Calculated properties

At the DFT-r2SCAN level, Mg3Y4Si2 in P2/m, No. 10 shows a shear modulus of 33 GPa and a Young modulus of 82 GPa.
Experiment gives ReLiO4 (phase not stated) a formation enthalpy of -253.4 kcal/mol (298 K). According to DFT-r2SCAN, ReLiO4 in P-1, No. 2 has a heat of formation of -2.0 eV per atom.